Simulation summary

r²SCAN gives BaNiRuAs₂ (space group I-4m2) an interband ε2 at 0.5 eV of 33, an interband ε2 at 0.75 eV of 20, an interband ε2 at 1 eV of 18, an interband ε2 at 1.25 eV of 14, an interband ε2 at 1.5 eV of 16 and an interband ε2 at 2 eV of 11.

r²SCAN gives Ag₂In (space group I4/mmm) an interband ε2 at 0.5 eV of 37, an interband ε2 at 0.75 eV of 28, an interband ε2 at 1 eV of 20, an interband ε2 at 1.25 eV of 19, an interband ε2 at 1.5 eV of 18 and an interband ε2 at 2 eV of 12.

r²SCAN predicts that SrAu₂In₄ (space group Cmmm) has an interband ε2 at 3 eV of 8.9 and an interband ε2 at 5 eV of 2.7.

r²SCAN predicts that MoPd₁₂Zn₃ (space group P4/mmm) has an interband ε2 at 3 eV of 15 and an interband ε2 at 5 eV of 5.6.

r²SCAN predicts that Sc₃RuIn (space group Fmmm) has an interband ε2 at 3 eV of 16 and an interband ε2 at 5 eV of 8.8.

r²SCAN predicts that Au₃In (space group P6₃/mmc) has an interband ε2 at 3 eV of 9.3 and an interband ε2 at 5 eV of 4.3.

r²SCAN gives Sr₂MgAu₃In₄ (space group P-4m2) an interband ε2 at 0.5 eV of 67, an interband ε2 at 0.75 eV of 31, an interband ε2 at 1 eV of 17, an interband ε2 at 1.25 eV of 11, an interband ε2 at 1.5 eV of 11 and an interband ε2 at 2 eV of 13.

r²SCAN gives Ti₂PtSi₂ (space group C2/m) an interband ε2 at 3 eV of 14 and an interband ε2 at 5 eV of 11.

r²SCAN gives SrLa2In9 (space group P4/mmm) an interband ε2 at 0.5 eV of 47, an interband ε2 at 0.75 eV of 49, an interband ε2 at 1 eV of 53, an interband ε2 at 1.25 eV of 44, an interband ε2 at 1.5 eV of 38 and an interband ε2 at 2 eV of 18.

r²SCAN predicts that Sr₂PtGa₇ (space group P-4m2) has an interband ε2 at 0.5 eV of 72, an interband ε2 at 0.75 eV of 42, an interband ε2 at 1 eV of 23, an interband ε2 at 1.25 eV of 18, an interband ε2 at 1.5 eV of 14 and an interband ε2 at 2 eV of 28.

r²SCAN predicts that Sc₃NiPt₂ (space group P4/mmm) has an interband ε2 at 0.5 eV of 20, an interband ε2 at 0.75 eV of 10, an interband ε2 at 1 eV of 14, an interband ε2 at 1.25 eV of 8.0, an interband ε2 at 1.5 eV of 7.1 and an interband ε2 at 2 eV of 6.6.

r²SCAN gives CaNi₂Ir₃ (space group P6/mmm) an interband ε2 at 0.5 eV of 91, an interband ε2 at 0.75 eV of 67, an interband ε2 at 1 eV of 61, an interband ε2 at 1.25 eV of 46, an interband ε2 at 1.5 eV of 36 and an interband ε2 at 2 eV of 28.